{"formula": "RhPt", "sg": "R-3m", "case": "shear strain of +1.2% between the [1-100] and [11-20] directions", "xc": "PBEsol", "mean distance to the nearest neighbour [Å]": 2.712, "shortest distance from Rh to its first shell of neighbours [Å]": 2.712, "longest distance from Rh to its first shell of neighbours [Å]": 2.740}